DFT results

| compound | system | functional | remark | result |
|---|---|---|---|---|
| amorphous InGaZnO4 of low density (4.75 g/cm³) | O atom (bonded to 2 In and 1 Ga at 1.87 to 2.12 Å), defect-free, quenched sample 5 | r2SCAN with semicore states | such values missed their lab check; a learned potential made the glass | electric quadrupole coupling constant C_Q of the O-17 nucleus 5.18 MHz |
| am-In$_2$O$_3$ | O atom (bonded to 4 In at 2.12 to 2.42 Å), defect-free, quenched sample 3 | LAK on r2SCAN geometries | such values missed their lab check; a learned potential made the glass; the sign means little, as η is near 1 | electric quadrupole coupling constant C_Q of the O-17 nucleus 2.05 MHz |
| amorphous mixed oxide of indium, gallium and zinc in the atomic proportions 3:1:2 | O atom (bonded to 4 In; 3.08 Å from the defect) at interstitial H (charge -1; as H on metal; nearest metals Zn at 1.8 Å, In at 1.9 Å, Zn at 2.5 Å, In at 2.7 Å and Ga at 3.3 Å) | r2SCAN | such values missed their lab check; a learned potential made the glass; usually not the lowest form at this charge; includes a lasting rearrangement of the glass; the sign means little, as η is near 1 | electric quadrupole coupling constant C_Q of the O-17 nucleus 2.62 MHz; EFG tensor asymmetry 0.94 |
| amorphous mixed oxide of indium, gallium and zinc in the atomic proportions 1:1:2 | O atom (bonded to 4 Zn; 3.39 Å from the defect) at interstitial H (charge +1; as a hydroxyl; nearest metals Ga at 2.3 Å, Zn at 2.4 Å, Zn at 2.5 Å, Zn at 2.6 Å and In at 3.1 Å) | r2SCAN | such values missed their lab check; a learned potential made the glass; the sign means little, as η is near 1 | electric quadrupole coupling constant C_Q of the O-17 nucleus 2.38 MHz; EFG tensor asymmetry 0.90 |